Mg(10-10)/InS(101) contact by r2SCAN+rVV10 with HSE06 band edges (remark: this method failed a lab check: a barrier's change between two metals on one substrate) -> electron barrier 0.23 eV, hole barrier 1.66 eV
Si-site S at the interface of TiSi2(111) (C54 structure) with silicon (001), incorporated dose: 1.12x10^14 at/cm2 by r2SCAN (remark: a lone dopant may differ; an idealized interface; this method failed its lab check) -> segregation energy (from the interior of C54-TiSi2) -0.61 eV, shift of the electron barrier (doped less clean) 0.01 eV
largely disordered AlNi/amorphous HfO2 stack, interfacial oxygen 4.5 nm⁻² by r2SCAN (remark: a learned potential made the glass) -> work function of the parted electrode 4.885 eV
hexagonal Co(0001)/KNdTe2(0001) contact by r2SCAN+rVV10 with HSE06 band edges (remark: this method failed a lab check: a barrier's change between two metals on one substrate; 4f levels left out) -> electron barrier 1.75 eV, hole barrier -0.16 eV
largely disordered ZnZr/amorphous ZrO2 stack by r2SCAN (remark: a learned potential made the glass) -> work function of the parted electrode 3.417 eV, unrelaxed work of separation 3.749 J/m²
In(101) on TaN-ended Ta2N(10−11) (ε-Fe2N structure) by r2SCAN+rVV10 -> work of separation 1.74 J/m², work of adhesion (at most twice the metal's surface energy) 1.03 J/m², contact angle 0 degrees, spacing 2.08 Å
Sb3Hf/amorphous HfO2 stack by r2SCAN with HSE06 band edges (remark: a learned potential made the glass; doubtful) -> hole barrier 3.68 eV
MgGeN2(100) grown on NaH(100) by r2SCAN+rVV10 -> work of separation 1.09 J/m², shortest distance across 1.61 Å, interface dipole 2.11 eV
Fd-3m Si(110) on I-42d CuGaSe2(110) by r2SCAN+rVV10 with HSE06 band edges -> valence offset (film less substrate) 0.19 eV
R-3m Sr3V2O8(0001) on P63/mmc AgCoO2(0001) by r2SCAN+rVV10 with HSE06 band edges -> valence offset (film less substrate) -1.73 eV, conduction offset (film less substrate) 0.71 eV
TlSe(110) grown on KAuO2(011) by r2SCAN+rVV10 -> work of separation 0.28 J/m², shortest distance across 2.87 Å, interface dipole 0.18 eV
N in place of Si at the interface of TiSi(111) on Si(001), 1.12×10¹⁴ per cm² by HSE06 (remark: another sort of site lies lower; an idealized interface; the same calculation in r2SCAN failed its lab check) -> electron barrier 0.59 eV, hole barrier 0.56 eV
P63/mmc La(0001) on Fddd Sc2S3(001) by r2SCAN+rVV10 with HSE06 band edges (remark: this method failed a lab check: a barrier's change between two metals on one substrate) -> electron barrier 0.21 eV, hole barrier 1.72 eV
interface between CoAl(110) and TiSi-terminated Ti5Si3(10−11) by r2SCAN+rVV10 -> work of separation 3.20 J/m², work of adhesion (at most twice the metal's surface energy) 3.20 J/m², contact angle 79 degrees, spacing 1.85 Å
R-3m GeSb2Te4(0001) on C2/m Lu2Si2O7(010) by r2SCAN+rVV10 -> work of separation 0.44 J/m², shortest distance across 3.10 Å, interface dipole 0.24 eV
HfSe3(001) on top of Ga2AsP(001) [zincblende (100)] by r2SCAN+rVV10 with HSE06 band edges -> valence offset (film less substrate) -0.40 eV, conduction offset (film less substrate) -1.33 eV
PtS2/PtTeSe bilayer by r2SCAN+rVV10 with HSE06 band edges (remark: this method failed a lab check: barrier for holes) -> hole barrier from the lower sheet into the upper 1.250 eV
FePt(100)/HgCdTe2(100) [zincblende (110)] contact by r2SCAN+rVV10 with HSE06 band edges (remark: this method failed a lab check: a barrier's change between two metals on one substrate) -> electron barrier -0.32 eV, hole barrier 0.76 eV
Ge in place of Al or In at the interface of In0.5Al0.5As on InP(001), 1.43×10¹⁴ per cm² by HSE06 -> energy relative to the main interface site (in place of In, in the interior of InP) 0.13 eV, energy relative to the main interface site (in place of In, in the first atomic layer of InP) 0.07 eV, energy relative to the main interface site (in place of In, in the second atomic layer of In0.5Al0.5As) 0.00 eV, energy relative to the main interface site (in place of In, in the interior of In0.5Al0.5As) 0.00 eV
monolayer HfSe2 on 1T-TaS2 by r2SCAN+rVV10 -> unrelaxed work of separation 0.272 J/m², spacing 3.276 Å, work function of the contact 5.185 eV
Co(0001) on GeO2(110) (rutile structure) by r2SCAN+rVV10 -> spacing 1.93 Å
PbBi2Te4/SnS2 bilayer by r2SCAN+rVV10 with HSE06 band edges (remark: this method failed a lab check: barrier for holes) -> hole barrier from the lower sheet into the upper -1.633 eV
Mg(OH)2(0001) grown on Ni(111) by r2SCAN+rVV10 (remark: this method missed its lab check) -> static permittivity of the film along the normal 4.05
MnPt(101)/hexagonal MoS2(0001) contact by r2SCAN+rVV10 with HSE06 band edges (remark: this method failed a lab check: a barrier's change between two metals on one substrate) -> electron barrier 0.63 eV, hole barrier 0.82 eV
TaS2/1L-SnSe contact by r2SCAN+rVV10 -> unrelaxed work of separation 0.441 J/m², spacing 3.058 Å, work function of the contact 6.115 eV, change of vacuum level on adding the sheet -1.198 eV
crystalline Mo3AlC4/amorphous HfO2 stack, interfacial oxygen 4.5 nm⁻² by r2SCAN with HSE06 band edges (remark: a learned potential made the glass; doubtful) -> hole barrier 3.878 eV
amorphous Ti0.7Zn0.3O1.24N0.31 on GaN by r2SCAN with hybrid band edges (remark: a learned potential made the glass; this method failed a lab check: barrier for electrons) -> electron barrier 0.516 eV
crystalline Ti3Cd on amorphous ZrO2 by r2SCAN (remark: a learned potential made the glass; this method failed its lab check) -> effective work function 3.601 eV
Pm-3m HfRu(111) on R-3m La2GeI2(0001) by r2SCAN+rVV10 (remark: this method failed a lab check: work of separation) -> work of separation 1.06 J/m²
GeSe on SnSe2 by r2SCAN+rVV10 with HSE06 band edges (remark: unreliable, as it has next to no gap; this method failed a lab check: barrier for holes) -> hole barrier from the lower sheet into the upper -0.969 eV
LuMg(100) grown on tetragonal BaTiO3(100) by r2SCAN+rVV10 -> shortest distance across 2.13 Å, interface dipole -1.03 eV
RhIn on SiGe(001) by r2SCAN with HSE06 band edges (remark: this method failed its lab check) -> electron barrier 0.77 eV, hole barrier 0.27 eV